Q: What does HSE06 give for Sr2BiHfO6 (P21/c)?
A: The calculated band gap is 0.00 eV.

Task: estimate the HSE06 result for CsLiP2O6 (Fdd2).
Answer: calculated band gap 7.29 eV